DFT results

amorphous InGaZnO$_4$ with 6.9 OH/nm², band of the rock of CH3 bonded to C (mixed with the rock of CH2 bonded to C and O; the 3rd highest in wavenumber of 3 such; 4 modes per cell) at the reacting site after the step O-H* + Si(OEt)4 → O-Si(OEt)3* + EtOH, 1.2 nm² surface cell by r²SCAN+rVV10 (remark: such values missed their lab check in r2SCAN+rVV10; one small patch, and a learned potential made the glass; the product may have lower forms) => lowest harmonic normal-mode frequency within the band 796 1/cm, ω$_{harm}$ (highest mode of the band) 827 1/cm
α-cristobalite SiO$_2$(101) with a single-silanol density of 4.9 nm⁻², band of the Si-O stretch of OH bonded to Si (mixed with the bend of OH bonded to Si; motion of the slab's own bonds; 9 modes per cell) at the reacting site before the step O-H* + Hf(OMe)4 → O-Hf(OMe)3* + MeOH, 1.6 nm² surface cell by r²SCAN+rVV10 (remark: such values missed their lab check in r2SCAN+rVV10) => lowest harmonic normal-mode frequency within the band 889 1/cm, ω$_{harm}$ (highest mode of the band) 957 1/cm, vibrational wavenumber (harmonic, probing field normal to the surface) 931 1/cm, harmonic frequency for in-plane polarization 912 1/cm